{"formula": "Cl on O's site in amorphous InGaZnO4", "case": "at an O site originally bonded to Ga at 1.83 Å, In at 2.11 Å, In at 2.18 Å, In at 2.27 Å", "xc": "HISS", "remark": "a learned potential made the glass; not checked against measurements; one site in one model; a lower form of another sort isn't counted", "reaction energy for filling the oxygen vacancy with ½Cl₂ (charge state 0 → +1, Fermi level at the CBM, negative if favorable) [eV]": -0.64, "reaction energy for filling the oxygen vacancy with ½Cl₂ (charge state +2 → +1, Fermi level at the CBM, negative if favorable) [eV]": -1.95}